Formula & Space group & Case & Method & Remark & Result & experiment \\
\hline
Fe$_{8}$Co$_{3}$Pd$_{5}$ & #221 & - & DFT (r2SCAN) & - & formation energy -0.01 eV per atom & - \\
manganese dibromide & #166 & - & hybrid DFT (HSE06) & - & HSE06 band gap reduction on ferromagnetic spin alignment 0.60 eV; HSE06 energy gap of the FM spin configuration 3.88 eV & - \\
M'-yttrium orthotantalate & #13 & spin-unpolarized & DFT (r2SCAN) & - & theoretical density 7.53 g/cm3; cohesive energy per atom 7.47 eV per atom & YTaO4 (M' monoclinic, P2/c): density 7.55 g/cm³ (lightly doped phosphor) \\
SrScO$_{2}$F & #63 & - & r²SCAN+rVV10 & - & magnetization M 0.00 μB per atom & - \\
thallium magnesium trichloride & #221 & - & r²SCAN+rVV10 & - & theoretical density 4.61 g/cm3; energy above the lowest-energy combination of other phases 13 meV/atom; cohesive energy per atom 3.46 eV per atom & - \\
NaTi$_{2}$Cd$_{2}$C & #194 & - & DFT (r2SCAN) & - & magnetization M 0.00 μB per atom & - \\
Pb$_{2}$CdF$_{6}$ & #139 & - & optB86b-vdW & - & cell volume per atom 15.9 Å³/atom & - \\
Mn ferrite & #74 & double counting: following, kelvin: 600 & PBEsol+DMFT at 600 K & - & relative DMFT spectral weight of the magnetic ions at the poorer gap edge (taken as 0 for no gap or a gap set by a wide band) 31 % & - \\
Rb$_{2}$PdF$_{6}$ & #186 & - & DFT (r2SCAN) & - & theoretical density 4.34 g/cm3; energy above the lowest-energy combination of other phases -68 meV/atom; cohesive energy per atom 3.55 eV per atom & - \\
LiSrAlSb$_{2}$ & #156 & - & r²SCAN+rVV10 & - & magnetization M 0.00 μB per atom & - \\
TlFe(CO$_{3}$)$_{2}$ & #148 & - & r²SCANh & - & formation energy -1.48 eV per atom & - \\
Mg$_{2}$Re$_{2}$Si$_{2}$C & #139 & - & DFT (r2SCAN) & - & maximum atomic magnetic moment μ$_{max}$ 0.11 Bohr magnetons; μ_0M_s 0.04 T; abs((N_↑ − N_↓)/(N_↑ + N_↓)) at E$_{F}$ 5 %; FM stabilisation energy against the most favourable competing order 2.3 meV per magnetic atom & - \\
LiCo$_{2}$TeO$_{6}$ & #146 & - & r²SCAN+U & the magnetic order is undecided & magnetization M 0.30 μB per atom & - \\
Ba$_{5}$Nb$_{2}$O$_{9}$(O$_{2}$) & #5 & - & DFT (r2SCAN) & - & magnetization M 0.00 μB per atom & - \\
V$_{5}$MoSi$_{2}$ & #134 & - & DFT (PBE) & - & cell volume per atom 13.3 Å³/atom & - \\
BeFeAlO$_{4}$ & #74 & - & r²SCAN+U & - & magnetization M 0.00 μB per atom & - \\